Calculations on AgNO₃ [R3̄c] with r2SCAN meta-GGA yield a DOS within ~0.2 eV of EF of 1.062 states/eV per atom.

With r2SCAN+D3(BJ)-ATM, we obtain for TiScN [P6̄m2] a DOS within ~0.2 eV of EF of 0.402 states/eV per atom.

Calculations on Hg₃MgS₂Se₂ [R3̄m] (keeping the MgPb₃S₂Se₂ lattice) with r2SCAN meta-GGA yield a DOS within ~0.2 eV of EF of 0.467 states/eV per atom.

Calculations on AuNbTiHf [P4mm] with mBEEF yield a DOS within ~0.2 eV of EF of 0.987 states/eV per atom and an avg. Fermi velocity vF of 3.742 10⁵ m/s.

With SCAN+rVV10, we obtain for CoRhFeSi [F4̄3m] (+2% uniaxial strain parallel to [001]) a DOS within ~0.2 eV of EF of 0.639 states/eV per atom, an avg. Fermi velocity vF of 3.664 10⁵ m/s, a near-EF spin polarization of -49.75 % and a max. atomic spin moment ms of 3.208 μB.

With WC, we obtain for AlAgAuY [F4̄3m] a DOS within ~0.2 eV of EF of 0.381 states/eV per atom and an avg. Fermi velocity vF of 6.908 10⁵ m/s.

With WC, we obtain for SnPt₆Ta [P4/mmm] a DOS within ~0.2 eV of EF of 0.531 states/eV per atom.

With DFT-LDA, we obtain for Zn₄ScCa [F4̄3m] a DOS within ~0.2 eV of EF of 0.478 states/eV per atom.

With WC, we obtain for D022 TaNi3 [I4/mmm] a DOS within ~0.2 eV of EF of 0.376 states/eV per atom and an avg. Fermi velocity vF of 4.376 10⁵ m/s.

With r2SCAN meta-GGA, we obtain for AlVC₂ [P3m1] a DOS within ~0.2 eV of EF of 0.274 states/eV per atom, an avg. Fermi velocity vF of 3.588 10⁵ m/s, a polarization-averaged intraband plasma energy of 3.101 eV, a basal-plane Drude plasma energy ħω_p of 3.056 eV, a Drude plasma energy ħω_p along the c axis of 3.189 eV and a direction-averaged ρλ of 20.13 10⁻¹⁶ Ω m².

With rMS-RPBEl, we obtain for Ti₅Si [R32] a DOS within ~0.2 eV of EF of 0.867 states/eV per atom.

With DFT (PBEsol), we obtain for Al₄Ti₂Sc [I4/mmm] a DOS within ~0.2 eV of EF of 0.943 states/eV per atom, a polycrystalline shear modulus in the Voigt-Reuss-Hill approximation of 67.91 GPa, a VRH Young's modulus of 167.3 GPa, a C11 of 169.7 GPa, a C12 of 89.91 GPa and a C13 of 63.21 GPa.